First-principles data

At the r2SCAN level, Sr2Zn5Ge3 (space group P4mm) shows a per-atom electron population of the occupied Zn(3d) states of 10, an occupied Zn 3d band center relative to the Fermi level of -7.60 eV, a per-atom electron population of the occupied Ge(4s) states of 1.7, an occupied Ge 4s band center relative to the Fermi level of -8.76 eV, a per-atom electron population of the occupied Ge(4p) states of 4.0 and an occupied Ge 4p band center relative to the Fermi level of -2.85 eV.

According to r2SCAN, CaMgSi (space group P6̄2m) has a per-atom electron population of the occupied Si(3p) states of 4.4 and a DOS-weighted average of E − E_VBM over occupied Si 3p states of -1.98 eV.

At the r²SCAN+rVV10 level, C₁₅H₁₃FO₂ (space group P1̄) shows a per-atom electron population of the occupied C(2p) states of 2.8, a DOS-weighted average of E − E_VBM over occupied C 2p states of -4.53 eV, a per-atom electron population of the occupied H(1s) states of 0.7, a DOS-weighted average of E − E_VBM over occupied H 1s states of -5.49 eV, a per-atom electron population of the occupied O(2p) states of 4.7 and a DOS-weighted average of E − E_VBM over occupied O 2p states of -3.44 eV.

At the r2SCAN level, Sc₆CrGa₂ (space group P6̄2m) shows a per-atom electron population of the occupied Sc(3d) states of 1.8, an occupied Sc 3d band center relative to the Fermi level of -1.31 eV, a per-atom electron population of the occupied Cr(3d) states of 5.0, an occupied Cr 3d band center relative to the Fermi level of -2.14 eV, a per-atom electron population of the occupied Ga(4s) states of 1.3 and an occupied Ga 4s band center relative to the Fermi level of -6.28 eV.